Computed values

Formula; Case; Theory; Remark; Result
pair of neutral N and As atoms in vacuum; lowest electronic state found, head-on collision, by centre-of-mass energy; scalar-relativistic MP2; not checked against measurements; "turning-point distance for a collision energy of 1 eV 1.270 angstrom; turning-point distance for a collision energy of 3 eV 1.234 angstrom; turning-point distance for a collision energy of 10 eV 1.146 angstrom; turning-point distance for a collision energy of 30 eV 1.008 angstrom; turning-point distance for a collision energy of 100 eV 0.798 angstrom; turning-point distance for a collision energy of 300 eV 0.580 angstrom"
pair of neutral O and La atoms in vacuum; lowest electronic state found, head-on collision, by centre-of-mass energy; scalar-relativistic r2SCAN; "not checked against measurements; the basis may hold a barely bound electron too tightly"; turning-point distance for a collision energy of 3000 eV 0.3123 angstrom
pair of neutral Be and Ru atoms in vacuum; lowest electronic state found, head-on collision, by centre-of-mass energy; scalar-relativistic PBE0; not checked against measurements; "turning-point distance for a collision energy of 1 eV 1.471 angstrom; turning-point distance for a collision energy of 3 eV 1.380 angstrom; turning-point distance for a collision energy of 10 eV 1.201 angstrom; turning-point distance for a collision energy of 30 eV 0.985 angstrom; turning-point distance for a collision energy of 100 eV 0.751 angstrom; turning-point distance for a collision energy of 300 eV 0.542 angstrom"
pair of neutral Ar and Zn atoms in vacuum; lowest electronic state found, head-on collision, by centre-of-mass energy; scalar-relativistic CCSD(T); not checked against measurements; "turning-point distance for a collision energy of 1 eV 2.335 angstrom; turning-point distance for a collision energy of 3 eV 1.925 angstrom; turning-point distance for a collision energy of 10 eV 1.546 angstrom; turning-point distance for a collision energy of 30 eV 1.253 angstrom; turning-point distance for a collision energy of 100 eV 0.949 angstrom; turning-point distance for a collision energy of 300 eV 0.711 angstrom"